Within r²SCAN, monoclinic InGeSiAs (No. 9) is found to have a density of 4.83 g cm⁻³ and a cohesive energy per atom of 3.48 eV per atom.
orthorhombic calcium lead sulfide (CaPb2S3) (No. 71) was studied in r2SCAN+rVV10, where its density equals 6.04 g cm⁻³, its formation energy ΔEcp relative to the most competing phases equals 15 meV/atom and its cohesive energy per atom equals 4.20 eV per atom.
Within r²SCAN, cubic zirconium tungsten nitride (Zr7WN8) (No. 225) is found to have a density of 8.24 g cm⁻³, a cohesive energy per atom of 7.06 eV per atom and a D(EF) of 0.369 per eV per atom.
tetragonal Mo3Ge2Si4 (No. 129) was studied in r²SCAN, where its density equals 6.82 g cm⁻³, its formation energy ΔEcp relative to the most competing phases equals 30 meV/atom, its cohesive energy per atom equals 5.15 eV per atom and its D(EF) equals 0.12 per eV per atom.
Within r²SCAN, cubic technetium mononitride (TcN) (No. 221) is found to have a density of 8.59 g cm⁻³, a cohesive energy per atom of 5.63 eV per atom and a D(EF) of 0.694 per eV per atom.
Within PBEsol, tetragonal intermetallic CoPt2Al2 (No. 139) is found to have a density of 12.68 g cm⁻³, a formation energy ΔEcp relative to the most competing phases of 124 meV/atom and a D(EF) of 0.36 per eV per atom.
Within r2SCAN+rVV10, orthorhombic lithium silver iodide (Li2AgI3) (No. 36) is found to have a density of 4.25 g cm⁻³ and a cohesive energy per atom of 2.79 eV per atom.
rhombohedral manganese tungsten oxide (MnW6O12) (No. 148) was studied in r²SCAN, where its density equals 9.72 g cm⁻³, its formation energy ΔEcp relative to the most competing phases equals 65 meV/atom and its cohesive energy per atom equals 6.46 eV per atom.
Within r²SCAN, ScAu2Al (P63/mmc) is found to have a density of 10.57 g cm⁻³, a formation energy ΔEcp relative to the most competing phases of 9 meV/atom, a cohesive energy per atom of 4.37 eV per atom and a D(EF) of 0.50 per eV per atom.
Within r²SCAN, monoclinic zirconium niobium nitride (Zr7Nb6N15) (No. 12) is found to have a density of 6.92 g cm⁻³, a formation energy ΔEcp relative to the most competing phases of 138 meV/atom, a cohesive energy per atom of 6.85 eV per atom and a D(EF) of 0.27 per eV per atom.
InTa3Si6N12 (P-62m) was studied in r2SCAN+rVV10, where its density equals 6.06 g cm⁻³, its formation energy ΔEcp relative to the most competing phases equals 132 meV/atom, its cohesive energy per atom equals 6.34 eV per atom and its D(EF) equals 0.17 per eV per atom.
Within r2SCANh, cubic Ag24BiO4(PO4)7 (No. 197) is found to have a density of 6.61 g cm⁻³ and a formation energy ΔEcp relative to the most competing phases of 26 meV/atom.
orthorhombic Zr12Si8SeS3 (No. 59) was studied in r²SCAN, where its density equals 5.76 g cm⁻³, its formation energy ΔEcp relative to the most competing phases equals 39 meV/atom, its cohesive energy per atom equals 6.09 eV per atom and its D(EF) equals 0.34 per eV per atom.
triclinic H8Si9C4O15F6 (No. 1) was studied in r²SCAN, where its density equals 1.99 g cm⁻³, its formation energy ΔEcp relative to the most competing phases equals 21 meV/atom and its cohesive energy per atom equals 5.58 eV per atom.
Within vdW-DF3-opt2, monoclinic Nb3Si2S6F6 (No. 8) is found to have a density of 3.42 g cm⁻³, a formation energy ΔEcp relative to the most competing phases of 57 meV/atom and a D(EF) of 0.27 per eV per atom.
trigonal BaPbBi4NiTiSi12O36 (No. 149) was studied in r²SCAN, where its density equals 4.94 g cm⁻³, its formation energy ΔEcp relative to the most competing phases equals 32 meV/atom and its cohesive energy per atom equals 5.82 eV per atom.